DFT results

With TPSS, we obtain for Rb in Im-3m a density of states within about 0.4 eV of the Fermi level of 0.913 states/eV per atom.
Calculations on CdPb in P4/mmm, tetragonal with DFT (PBEsol) yield a density of states within about 0.4 eV of the Fermi level of 0.401 states/eV per atom, a shear modulus (Hill average) of 9.27 GPa, a Young's modulus (Hill average) of 26.22 GPa, a highest zone-centre vibration of the computed cell of 99.19 cm⁻¹, a Poisson's ratio (Hill average) of 0.414 and a longitudinal speed of sound in a polycrystal of 2.491 km/s.